## tetragonal Ba2TaSnO6 (P4/mmm), under 8 GPa
PBEsol results
average volume per atom: 13.5 Å³/atom

## trigonal RaAlO6I (P312)
LDA results
θD from the mean sound velocity: 386.5 K

## rhombohedral Mg2RhAl3 (R-3m)
r²SCAN results
room-temperature resistivity: 13.5 micro-ohm cm

## rhombohedral In7As2P5 (R3m)
N12 results
remark: doubtful: the gap is so narrow that the bands may be inverted
CBM effective mass: 0.03 m₀

## rhombohedral Ga2Al2BSb5 (R3m)
PET-OMAD-S (machine-learned potential) results
formation energy: 0.08 eV/atom

## cubic TiCu3 (Pm-3m), in the unit cell of TiPd3
PBEsol results
computed E_gap: 0.00 eV

## orthorhombic Rb2AgBi (Cmcm)
TASK results
CBM effective mass: 0.29 m₀

## trigonal SrCd2Bi2 (P-3m1)
HSE06 results
formation energy: -0.49 eV/atom

## trigonal Pb2CdS2Se (P3m1)
PBEsol results
average volume per atom: 24.4 Å³/atom

## hexagonal LaInO3 (P63/mmc)
PBEsol results
computed minimum direct band gap: 2.460 eV

## cubic Ti2TaCd (Fm-3m)
PBEsol results
bulk modulus B: 136 GPa

## rhombohedral KAl2BiO6 (R3), under 8 GPa
HSE06 results
computed minimum direct band gap: 1.640 eV

## orthorhombic TiNb2Si6 (C222)
PET-MAD-S 1.6 (machine-learned potential) results
lowest optical phonon frequency at Γ (imaginary shown as negative): 171.1 1/cm

## Ti2Ag2NiCuZn2 (P-4m2)
HSE06 results
computed E_gap: 0.00 eV

## cubic BAs
PBEsol results
highest Γ-point phonon frequency of the simulation cell: 690.2 1/cm

## TiNbRu3Ga (Amm2), -1.5% uniaxial strain along [001]
HSEsol results
average volume per atom: 14.0 Å³/atom